DFT results

Task: estimate the r2SCAN+rVV10 result for the reaction [C2H3O2]* + HfI4 → I* + [C2H3O2]HfI3 at a full inhibitor layer of acetic acid (bound by AcOH + OH* → C2H3O2* + H2O; 3.4 per nm²), less one molecule per cell, on amorphous SiO2 with 4.1 OH per nm² (1.45 nm² cell) (remark: not checked against measurements; one patch of a glass that a learned potential made; the slab has a lower form).
Answer: transition-state energy (relative to the separated reactants) 0.34 eV, activation barrier (from the adsorbed state) 1.73 eV and reaction energy (from the separated reactants to the separated products) 0.27 eV